{"formula": "cadmium cyanamide", "sg": "R3̄m", "case": "shear strain of +2.4% between the [112̄0] and [11̄00] directions", "xc": "DFT (LDA)", "static εr": 11.5}